Calculated properties

We ran r²SCAN+rVV10 on the band of the umbrella of CH3 bonded to Al (3 modes per cell) at the reacting site after the step O-SiMe3* + [AlMe2(OiPr)]2 → O-Al2Me3(OiPr)2* + SiMe4 (earlier: SiMe3(NMe2) binds at O-H and loses NMe2 as HNMe2) on hydroxylated α-cristobalite SiO2(101) (single silanols, 4.9 OH/nm²) (1.6 nm² cell) (remark: not checked against measurements; the product may have lower forms) and found that its infrared intensity per cell for polarization perpendicular to the surface is 63 km/mol.